RhPt$_3$ (space group R$\bar{3}$m), (11$\bar{2}$0) face, 4.1 Å thick film
functional: PBEsol
surface energy γ: 2.5 J m-2

BaVS3 (space group Cmc21), (010) surface, 5.7 Å film
functional: HSE06
remark: doubtful: it includes the strain energy of another functional's geometry
surface energy γ: 0.3 J m-2

L12 TiAl3 (space group Pm-3m), (111) surface, 4.6 Å film
functional: PBEsol
surface energy γ: 1.4 J m-2

Ba$_5$Sr$_2$Au$_2$ (space group P$\bar{3}$m1), (11$\bar{2}$0) face, 8.9 Å thick film
functional: MACE-MPA-0 (machine-learned potential)
surface energy γ: 0.3 J m-2

Ba4SbTe2Cl (space group I4/mmm), (100) surface, 13.7 Å film
functional: r2SCAN+D3(BJ)-ATM
surface energy γ: 0.4 J m-2

Lu$_2$S$_2$Te (space group Immm), (010) face, 10.4 Å thick film
functional: r2SCAN+D3(BJ)-ATM+SOC
remark: doubtful: it includes the strain energy of another functional's geometry
surface energy γ: 0.6 J m-2

PtNi$_3$Al$_4$ (space group I4/mmm), (100) face, 4.1 Å thick film
functional: BEEF-vdW
remark: doubtful: it includes the strain energy of another functional's geometry
surface energy γ: 1.6 J m-2

Nb3MoRu2 (space group P4/mmm), (110) surface, 9.0 Å film
functional: PBEsol
surface energy γ: 2.5 J m-2